compound & symmetry & system & functional & EA [eV] \\
\hline
monoclinic TlAlPAs(0 1 0) slab & Pm, monoclinic & 6.2 Å thick film & HSE06+D3(BJ) & 4.33 \\